Calculated properties

formula & space group & functional & result \\
\hline
monoclinic Zn3AsI3 & Pm, no. 6 & r2SCAN+rVV10 & mean Bader basin volume (Zn) 16.5 Å³; mean Bader basin volume (As) 30.6 Å³; mean Bader basin volume (I) 44.1 Å³ \\
trigonal Ti4Co2Pt3 & P-3m1, no. 164 & r²SCAN & mean Bader basin volume (Ti) 9.4 Å³; mean Bader basin volume (Co) 14.4 Å³; mean Bader basin volume (Pt) 22.4 Å³ \\